We ran vdW-DF2 on Ti₂Ta₅ (I4/mmm, #139) and found that its mean density of states in a window of roughly ±0.4 eV centred on EF is 1.593 states/eV per atom.
When a neutral Ga-on-Al antisite defect (10-fold site) in Ca₂Ga₂Al₅ (P4/mmm, #123) (supercell size: 36 atoms, reference: pure elements) is calculated with HSE06 (remark: doubtful: it includes the strain energy of another functional's geometry), the defect formation energy is -0.09 eV.
We ran r2SCAN on a neutral Ni-on-Fe antisite defect in Fe₂Pt₃Ni₃ (Pmmm, #47) (cell size N_atoms = 32) and found that its mean density of states in a window of roughly ±0.4 eV centred on EF is 0.657 states/eV per atom, its spin polarisation in the vicinity of the Fermi level is -58.88 %, its net spin magnetic moment per cell is 39.05 Bohr magnetons and its largest on-site spin moment is 3.428 Bohr magnetons.
We ran optB88-vdW on a (101)-oriented TaRu₃Si₂ surface (P4/mmm, #123) (11.1 Å thick) and found that its mean density of states in a window of roughly ±0.2 eV centred on EF is 0.544 states/eV per atom.
We ran r2SCAN+rVV10 on Rb₃CrH₆ (Fm3̄m, #225) and found that its largest on-site spin moment is 2.328 Bohr magnetons.
We ran HSEsol on the (010) surface of SrAu3Sn3 (Pmmn) (11.2 Å film) (remark: doubtful: it includes the strain energy of another functional's geometry) and found that its surface energy per unit area is 0.85 J/m².
We ran mTASK on As substituting for O (next to 2 V) in cubic hafnium pyrovanadate (Pa3̄, #205) (1/28 substitution) and found that its net spin magnetic moment per cell is 1 Bohr magnetons and its largest on-site spin moment is 0.511 Bohr magnetons.
We ran r2SCAN on Ca₂AuNi₃Ge₄ (P4̄m2, #115) and found that its mean density of states in a window of roughly ±0.4 eV centred on EF is 0.490 states/eV per atom.
We ran PBEsol on BaCu₄Se₃ (Cmcm, #63) and found that its mean density of states in a window of roughly ±0.4 eV centred on EF is 0.084 states/eV per atom.
When a (010) film of Y2NiGe (about 8 Å thick (on the ordered crystal's own axes), with Pt for the outermost Ni) is calculated with r2SCAN (remark: doubtful), the work function φ is 3.44 eV.
We ran r2SCAN on tetragonal zinc orthotitanate and found that its formation energy is -2.36 eV atom⁻¹. Measurements on Zn2TiO4 (P4322) find a formation enthalpy of -1649.8 kJ/mol (tetragonal, 298 K).
When the neutral Ca vacancy (site 1 of 4) in Ca₆RhPt (Amm2, #38) (supercell size: 24 atoms, reference: pure elements) is calculated with PET-OMAD-S (machine-learned potential), the defect formation energy is 1.87 eV.
When neutral O in an interstitial position in Pd₂CuAl₃ (P3̄m1, #164) (supercell size: 36 atoms, reference: pure elements) is calculated with PBEsol (remark: doubtful), the defect formation energy is -1.47 eV.
When the (10-10) surface of Au7Cu2 (P-62m) (6.7 Å film) is calculated with HSE06, the calculated energy gap is 0.00 eV.
We ran HSE06 on the neutral O vacancy (site 3 of 4) in monazite lanthanum phosphate (cell size N_atoms = 24) and found that its calculated largest Eg near the Fermi energy is 5.136 eV and its calculated HOMO-LUMO energy gap ΔEHL is 5.136 eV. As measured, undoped LaPO4 (P21/c) has a band gap of 8.7 eV.
We ran r2SCAN on Au₄In (I4/m, #87) and found that its volume is 18.2 Å^3/atom.